Calculations on the Y$_{3}$Gd$_{5}$O$_{12}$ (101) surface (I2$_{1}$2$_{1}$2$_{1}$, orthorhombic) (outermost layer GdO$_{3}$, subsurface 2 Gd, from the bulk band edges) with DFT-HSE06 yield an EA of 0.23 eV.